crystal; symmetry; system; theory; result; lab value
monoclinic HfSnSi2O8; Pm; -; MACE-MPA-0 (machine-learned potential); frequency of the lowest Γ-point optical mode (negative values denote imaginary frequencies) 109.1 cm^-1; -
rhombohedral Li2AlBZrO6; R3m; -; PBE; "frequency of the lowest Γ-point optical mode (negative values denote imaginary frequencies) -229.4 cm^-1; direction-averaged optical dielectric constant 3.278; static refractive index n(0) averaged over directions 1.810; ne − no -0.102"; -
SbWAs3; R-3c; -; PET-MAD-S 1.6 (machine-learned potential); frequency of the lowest Γ-point optical mode (negative values denote imaginary frequencies) -81.15 cm^-1; -
trigonal LaYO3; P3m1; [1-100] axis strained by +2.4%, remaining dimensions unchanged; PBE; "frequency of the lowest Γ-point optical mode (negative values denote imaginary frequencies) 108.6 cm^-1; direction-averaged optical dielectric constant 4.606; static refractive index n(0) averaged over directions 2.146"; -
matlockite-type BaFCl; P4/nmm; +2.4% biaxial (001) strain at constant perpendicular cell length; PBE; "frequency of the lowest Γ-point optical mode (negative values denote imaginary frequencies) 72.32 cm^-1; direction-averaged optical dielectric constant 2.855; static refractive index n(0) averaged over directions 1.690; ne − no -0.008"; unstrained BaFCl (tetragonal, P4/nmm): refractive index = 1.64 (at 589 nm, single index listed)
willemite-II Si3N4; I-43d; at 4 GPa; GFN1-xTB (tight binding); frequency of the lowest Γ-point optical mode (negative values denote imaginary frequencies) 232.6 cm^-1; -
L10 FeNi; P4/mmm; -; PBE; frequency of the lowest Γ-point optical mode (negative values denote imaginary frequencies) 209.5 cm^-1; -
cubic Ni2InSb; Fm-3m; -; PBEsol; frequency of the lowest Γ-point optical mode (negative values denote imaginary frequencies) 74.81 cm^-1; -
TiTa; Cmmm; +2.4% uniaxial strain along [100]; PBE; frequency of the lowest Γ-point optical mode (negative values denote imaginary frequencies) -44.38 cm^-1; -
orthorhombic TiSnO4; Cmmm; -; PBEsol; "frequency of the lowest Γ-point optical mode (negative values denote imaginary frequencies) -95.54 cm^-1; direction-averaged optical dielectric constant 5.801; static refractive index n(0) averaged over directions 2.409"; -
tetragonal Cu2AlSe2; I4/mmm; using the Cu2TlSe2 cell parameters; PET-OMat-S (machine-learned potential); frequency of the lowest Γ-point optical mode (negative values denote imaginary frequencies) -102.0 cm^-1; -
Bi2O2Se; I4/mmm; -0.8% biaxial strain in the (001) plane; PBEsol; frequency of the lowest Γ-point optical mode (negative values denote imaginary frequencies) 62.48 cm^-1; -
HfTaSe4; P2/m; -1.2% biaxial strain in the (100) plane; PBE+D3(BJ); frequency of the lowest Γ-point optical mode (negative values denote imaginary frequencies) 80.30 cm^-1; -
rhombohedral YLuO3; R32; -; SevenNet-0 (machine-learned potential); frequency of the lowest Γ-point optical mode (negative values denote imaginary frequencies) 119.3 cm^-1; -
orthorhombic SnSiO4; Cmmm; +1.5% biaxial (010) strain at constant perpendicular cell length; PBEsol; "frequency of the lowest Γ-point optical mode (negative values denote imaginary frequencies) 159.0 cm^-1; direction-averaged optical dielectric constant 4.239; static refractive index n(0) averaged over directions 2.059"; -
cuprite-type Ag2O; -; -; PET-OMat-S (machine-learned potential); frequency of the lowest Γ-point optical mode (negative values denote imaginary frequencies) 29.22 cm^-1; -
wurtzite CdS; P63mc; -; AM05; frequency of the lowest Γ-point optical mode (negative values denote imaginary frequencies) 46.83 cm^-1; -
cubic Tl2TeI6; Fm-3m; -; MACE-MPA-0 (machine-learned potential); frequency of the lowest Γ-point optical mode (negative values denote imaginary frequencies) -36.35 cm^-1; -
rhombohedral GaBP2; R3m; -; PBE+D3; frequency of the lowest Γ-point optical mode (negative values denote imaginary frequencies) 142.4 cm^-1; -
CuGaO2; P63/mmc; on the lattice of CuInO2; PET-OMAD-S (machine-learned potential); frequency of the lowest Γ-point optical mode (negative values denote imaginary frequencies) 43.19 cm^-1; -
tetragonal Pb4SSe3; P4/mmm; [001] axis strained by -4.5%, remaining dimensions unchanged; PBE; frequency of the lowest Γ-point optical mode (negative values denote imaginary frequencies) -35.13 cm^-1; -
trigonal HgZn2SeTe2; P3m1; -3.6% biaxial (0001) strain at constant perpendicular cell length; PBEsol; frequency of the lowest Γ-point optical mode (negative values denote imaginary frequencies) 14.10 cm^-1; -
cubic GeHfO3; Pm-3m; -; SevenNet-0 (machine-learned potential); frequency of the lowest Γ-point optical mode (negative values denote imaginary frequencies) -294.6 cm^-1; -
TaSnTe4; -; sheet, in-plane strain: +3%, biaxial; r2SCAN; frequency of the lowest Γ-point optical mode (negative values denote imaginary frequencies) -78.16 cm^-1; -